Simulation summary

Si-O acid hydrolysis of Si(OSiH3)2(NH2)-OSiH3 (SiON cluster model) by H3O⁺(aq), associative pathway, 3 additional explicit waters, etchant concentration 1 mol/L
functional: ωB97M-V/C-PCM//B3LYP-D4
remark: this method missed its lab check
fourth transition-state free energy with respect to infinitely separated reactants (silicon–oxygen bond cleavage, 25 °C): 22.4 kJ/mol
ΔG(separated reactants → product complex) at 25 °C: 7.6 kJ/mol

bond scission of adsorbed CH3C(O)CHC(CH2)O that gives CH2C(O)CHC(CH2)O* and H* on molybdenum (111)
functional: harmonic transition-state theory on RPBE//rev-vdW-DF2
log10(kf/s⁻¹) at 200 °C: 9.9
log10(kf/s⁻¹) at 300 °C: 10.4
log10(kf/s⁻¹) at 400 °C: 10.7
log10 of the reverse rate constant in s⁻¹ at 300 °C, per site at unit coverages: 6.1

Ag on Te's site in free-standing monolayer 2H-MoTe2
functional: dielectric-dependent range-separated hybrid r2SCAN
remark: such values missed their lab check
(0/+1) donor level above the valence band: 0.63 eV
(0/+1) donor level below the conduction band: 1.27 eV
vacuum-referenced (+1/0) charge transition level: -4.77 eV
(−1/0) acceptor level above the valence band: 1.26 eV
(−1/0) acceptor level below the conduction band: 0.64 eV
vacuum-referenced (0/-1) charge transition level: -4.14 eV

pristine α-Al2O3(0001), ordered monolayer of the thiol C12H23F3S (R-SH → RS* + H*, R = 12,12,12-trifluorododecyl, H* on a surface anion), 2.56 molecules/nm², 1 per cell
functional: rev-vdW-DF2
remark: this kind of calculation missed its lab check
z_max(molecules) − z_max(uncoated surface), excluding H atoms: 10.5 Å

Ti(cyclo[CCHCHCHCH]) adsorbed on Si-terminated TiSi(210) (axes b < c < a)
functional: RPBE//rev-vdW-DF2
remark: the same calculation in rev-vdW-DF2 missed its lab check
formation energy relative to Ti(s), CH4(g) and H2(g): 6.20 eV

Ti(CH3CH(CH3)O)4 adsorbed on Al-terminated γ-TiAl(110)
functional: optB88-vdW//rev-vdW-DF2
remark: the same calculation in rev-vdW-DF2 missed its lab check
adsorption energy E_ads (negative = bound): -3.56 eV
formation energy ΔEf with respect to solid titanium and gaseous CH4, H2O and H2: 0.23 eV

bare Ru(0001), inhibitor layer of butyltrihydroxysilane (bound by Si(nBu)(OH)3 → SiC4H11O3* + ½ H2), 1.57 nm² cell
functional: optB88-vdW//r2SCAN+rVV10
remark: r2SCAN+rVV10 missed its lab check on layers' densities and losses
ΔE_rxn per added molecule, 3.8 → 4.4 nm⁻²: -2.52 eV
ΔE_rxn per added molecule, 4.4 → 5.1 nm⁻²: -1.14 eV
ΔE_rxn per added molecule, 5.1 → 5.7 nm⁻²: -0.39 eV

gas-phase dissociative electron attachment e⁻ + SnMeF → SnF⁻ + CH3
functional: PBE0-D3(BJ)//ωB97X-D3(BJ)
remark: not checked against measurements
0 K thermochemical limit for the reaction: 1.21 eV

organosilicate glass (SiCOH) with two methyl groups to three Si (modelled as Si27C18O45H54), reaction Si-O + CH3OH → Si-OCH3 + H-O of one molecule with one Si-O bond, at one 1.63 Å bond picked for a low transition state, with the attacked Si bonded to 4 O, and the leaving O to 2 Si at an angle of 134° to the bond, in the product
functional: r2SCAN+rVV10
remark: the glass is a bond-switching model
distance between the attacked Si and the leaving O: 3.79 Å
Si···O separation of the attacked centre and the guest molecule's O: 1.64 Å
d(O_molecule–H_transferred): 1.73 Å
internuclear distance r from the migrating H to the leaving-group O: 0.98 Å

gaseous [Zr(NCO)4]2
functional: PBE0-D3(BJ)
shortest Zr-N distance, centre to ligand: 2.008 Å
maximum centre–ligand Zr–N bond distance: 2.260 Å
IAO atomic charge at the Zr center: 1.59 e
QTAIM atomic charge q(Zr) at the central atom: 2.62 e
interatomic distance between the two central atoms: 3.661 Å

extra zinc atom in a bond-switched, ordinary-density glassy SiO2 model, charge q = +2, EF − E_VBM = Eg/2, mean of the per-cell minimum-energy sites
functional: PBEsol on r2SCAN geometries
remark: not checked against measurements; the glass is a bond-switching model
incorporation energy with respect to bulk Zn: 3.00 eV
solution energy (atomic Zn reference): 1.41 eV

(101) face of alpha-cristobalite SiO2 carrying 4.9 hydroxyls per square nanometre as single silanols, Cl atom (in Cl4H2NSi2; bonded to Si; Cl-Si 2.03 Å; one of 3 alike) of the adsorbed product of the step O-Si(SiCl3)Cl2* + NH3 → O-Si(SiCl3)Cl(NH2)* + HCl (earlier: Si2Cl6 binds at O-H and loses Cl as HCl; SiCl3 = trichlorosilyl), areal coverage of 0.61 per square nanometer
functional: r2SCAN ΔSCF on r2SCAN+rVV10 geometries
remark: not checked against measurements; the product may have lower forms
Cl 2p3/2 core-level shift (CLS) from the line of Cl bound to Si in gas-phase Si2Cl6: -0.32 eV
initial-state contribution to the chlorine 2p3/2 chemical shift from chlorine bonded to silicon in Si2Cl6 vapour: 0.15 eV
core-hole screening part of the Cl 2p3/2 CLS relative to Cl bonded to Si in an isolated Si2Cl6 molecule: -0.47 eV